Computed values

Ba<sub>2</sub>TcH<sub>7</sub> (barium technetium hydride) (Cm); PET-OMat-S+D3(BJ) (machine-learned potential) (remark: without LO-TO splitting); highest-frequency Γ mode without LO–TO splitting 1976 cm^-1
BaCaPI (R3m); DFT-r2SCAN (remark: without LO-TO splitting); highest-frequency Γ mode without LO–TO splitting 236 cm^-1
In4AlAs5 (R3m); DFT-PBEsol (remark: without LO-TO splitting); highest-frequency Γ mode without LO–TO splitting 349 cm^-1
Cs3KMoWO8 (P3m1); DFT-HSE06 (remark: without LO-TO splitting); highest-frequency Γ mode without LO–TO splitting 966 cm^-1